First-principles data

According to DFT (PBEsol), monoclinic Ge7Si in C2/m has a unit cell dimension a of 11.28 Å, a b of 7.994 Å, a unit cell dimension c of 8.003 Å and a cell angle beta (conventional cell) of 90.00 degrees.